Computed values

crystal	space group	functional	elastic constant C11 [GPa]	elastic constant C12 [GPa]	elastic constant C13 [GPa]	elastic constant C33 [GPa]	elastic constant C44 [GPa]
Mg5Pd3	#189	r²SCAN	127	78.7	36.1	194	23.2